r²SCAN+rVV10 gives Rb2Pt3Te4 (Fmmm) a volume of 31.0 Å³/atom.
r²SCAN gives Mg6Cu7Al3Si2 (C2/m) a density of 4.54 g/cm³, an energy above competing phases of 32 meV/atom, a cohesive energy of 3.41 eV/atom and a states at Fermi level of 0.21 per eV per atom.
r²SCAN+rVV10 predicts that NaV2F6 (P-31m) (remark: the magnetic order is undecided) has a largest atomic moment of 1.91 μB, a magnetisation of 0.52 T, a size of the spin polarisation at Fermi level of 100 % and a lead of parallel spins over the best other order of 0.0 meV per magnetic atom.
PBE gives TlFe3Te3 (P63/m) a largest atomic moment of 2.16 μB, a magnetisation of 0.43 T, a size of the spin polarisation at Fermi level of 77 % and a lead of parallel spins over the best other order of 20 meV per magnetic atom.
PBE predicts that BaSbO2(OH)3 (P-1) has a calculated least direct gap of 3.31 eV.
r²SCAN gives MnCoGe (P-62m) a formation energy of -0.24 eV/atom.
r²SCAN with spin-orbit coupling, self-consistent gives WFeB (Pnma) a self-consistent anisotropy constant K in r2SCAN of 3.66 MJ/m³ and a self-consistent anisotropy energy per magnetic atom in r2SCAN of 0.716 meV.
r²SCAN+rVV10 predicts that Rb2ScInBr6 (Fm-3m) has a magnetic moment of 0.00 μB/atom.
r²SCAN gives TiVPdSb3 (R3c) a formation energy of -0.35 eV/atom.
HSE06 predicts that Ca2BeF6 (C2) has a magnetic moment of 0.00 μB/atom.
r²SCAN linear response, Monte Carlo predicts that RbFeO2 (I-42d) (transition: Néel) has a Néel temperature by linear response of 1082 K.
r²SCAN predicts that La2CuAlO6 (R-3) has a largest atomic moment of 1.03 μB, a magnetisation of 0.00 T and a lead of parallel spins over the best other order of -18 meV per magnetic atom.